DFT results

HfSnS4 (P3m1), -1.5% biaxial strain in the (0001) plane; GW (G0W0 from HSE06); theoretical direct band gap: 2.844 eV
Cs2Ti2O5 (cesium dititanate) (No. 12); WC (remark: doubtful); electron effective mass: 3.55 mₑ
wolframite-type NiMoO4 (P2/c), -2.4% uniaxial strain along [100]; PET-OMat-S (machine-learned potential) (remark: not the ground state); lowest optical phonon frequency at Γ (imaginary shown as negative): 112.2 cm⁻¹
PdBaSi3 (No. 107); HISS+SOC; V/N: 19.5 Å³/atom
Ga2Zn2O5 (No. 160), +1.5% biaxial strain in the (10-10) plane; mBEEF; theoretical electronic band gap: 1.71 eV
GeAs4STe6 (No. 164); r2SCAN meta-GGA; orientationally averaged effective hole mass (harmonic average): 0.234 mₑ
Al2InP3 (No. 156), -0.5% biaxial strain in the (0001) plane; SCAN; theoretical electronic band gap: 1.52 eV
TiHf2S2Se4 (No. 156), -4.5% biaxial strain in the (0001) plane, other dimensions held; r2SCAN+D3(BJ); nearest-neighbor distance averaged over all atoms: 2.549 Å; d_min(S–first shell): 2.506 Å; distance from S to its farthest first-shell neighbor: 2.507 Å
YInTe2 (No. 160); HSE06 hybrid DFT; electron effective mass: 0.38 mₑ
CdZnSrF6 (No. 149), +1% biaxial strain in the (0001) plane; DFT-LDA; V/N: 14.5 Å³/atom
Co2Si (P-62m), on the lattice of Pd2Si; LDA+SOC; DOS near EF (about ±0.2 eV): 1.652 states/eV per atom; largest single-site spin moment (m_max): 1.300 μ_B; largest absolute orbital contribution to an atom's magnetic moment: 0.134 μ_B
CaMg2N2 (calcium magnesium nitride) (No. 164), -0.75% uniaxial strain along [0001]; PBEsol on HSE06 bands + SOC; isotropic average of the electron mobility at T = 300 K: 361.2 cm2/V·s; μe along the stress axis at 300 K: 420.8 cm2/V·s; mean transverse electron mobility (⊥ to the loading axis, 300 K): 331.5 cm2/V·s